Simulation summary

* polar Pca2₁ ZrO2 containing Er on 6.25% of cation sites together with compensating O-site vacancies on 1.56% of O sites, clamped to the polar phase's (001) plane at +2% biaxial strain, in its own lowest orientation, one quasi-random Zr30Er2O63 cell: r²SCAN+rVV10 average AIM (Bader) charge of Er 2.21 e, average AIM (Bader) charge of Zr 2.69 e, average AIM (Bader) charge of O -1.35 e
* antipolar orthorhombic (Pbca) HfO2 with Er on 6.25% of the cation sites and compensating vacancies on 1.56% of the O sites, clamped to the polar phase's (111) plane at 0% biaxial strain, in its own lowest orientation, one quasi-random Hf30Er2O63 cell: r²SCAN+rVV10 average AIM (Bader) charge of Er 2.22 e, average AIM (Bader) charge of Hf 2.73 e, average AIM (Bader) charge of O -1.37 e